{"formula": "Mo₂O₃ (molybdenum(III) oxide)", "sg": "Fddd, no. 70", "xc": "r2SCAN+U", "average volume per atom [Å^3/atom]": 12.9}
{"formula": "Rb2NaAgBr6", "sg": "I4/m", "xc": "r2SCAN+rVV10", "average volume per atom [Å^3/atom]": 31.9}
{"formula": "KNi2O3", "sg": "R-3m", "xc": "r2SCAN+rVV10", "average volume per atom [Å^3/atom]": 13.8}
{"formula": "MgHfO₃ (magnesium hafnate)", "sg": "R3c, no. 161", "xc": "DFT-r2SCAN", "average volume per atom [Å^3/atom]": 11.4}
{"formula": "Cs₂TaVBr₆", "sg": "P-3m1, no. 164", "xc": "r2SCAN+U", "average volume per atom [Å^3/atom]": 32.3}
{"formula": "RbPbF₃ (rubidium lead fluoride)", "sg": "R3c, no. 161", "xc": "r2SCAN+rVV10", "average volume per atom [Å^3/atom]": 19.9}
{"formula": "AlVMo₂O₆", "sg": "R-3, no. 148", "xc": "r2SCAN+U", "average volume per atom [Å^3/atom]": 10.6}
{"formula": "Cs₂BeSn", "sg": "Cmcm, no. 63", "case": "spin-restricted", "xc": "DFT-r2SCAN", "average volume per atom [Å^3/atom]": 41.4}
{"formula": "KCd₄Sb₃", "sg": "R-3m, no. 166", "xc": "r2SCAN+rVV10", "average volume per atom [Å^3/atom]": 30.4}
{"formula": "TlSiBO₄", "sg": "R-3, no. 148", "xc": "DFT-PBE", "average volume per atom [Å^3/atom]": 16.0}
{"formula": "EuTaO₄ (europium orthotantalate)", "sg": "I4₁/amd, no. 141", "xc": "DFT-r2SCAN", "average volume per atom [Å^3/atom]": 15.2}
{"formula": "Ba₃Sc₂O₅Cl₂", "sg": "I4/mmm, no. 139", "xc": "r2SCAN0", "average volume per atom [Å^3/atom]": 18.0}
{"formula": "Pd5ZnP", "sg": "P4/mmm", "xc": "DFT-r2SCAN", "average volume per atom [Å^3/atom]": 14.7}
{"formula": "NiPdF₄", "sg": "Cmmm, no. 65", "xc": "r2SCAN+U", "average volume per atom [Å^3/atom]": 12.6}
{"formula": "KFeTe₂", "sg": "C2/m, no. 12", "xc": "DFT-r2SCAN", "average volume per atom [Å^3/atom]": 35.1}
{"formula": "Y₂Co₁₁Ni₆", "sg": "R-3m, no. 166", "xc": "DFT-r2SCAN", "average volume per atom [Å^3/atom]": 12.5}